{"formula": "ScCuO₃", "sg": "R3̄c", "xc": "PBEsol+U", "density of states within about 0.2 eV of the Fermi energy [states/eV per atom]": 0.264}
{"formula": "Hf₁₁Mo", "sg": "Immm", "xc": "PET-MAD-S 1.6 (machine-learned potential)", "remark": "without LO-TO splitting", "highest phonon wavenumber at q = 0 (without LO–TO splitting) [cm^-1]": 189}